Calculated properties

Formula & Space group & Method & ΔE$_{mix}$ vs. Fm$\bar{3}$m CaF$_{2}$ and Fm$\bar{3}$m CdF$_{2}$ [meV atom⁻¹] \\
\hline
CaCdF$_{4}$ & P4/mmm & AM05 & -5.236 \\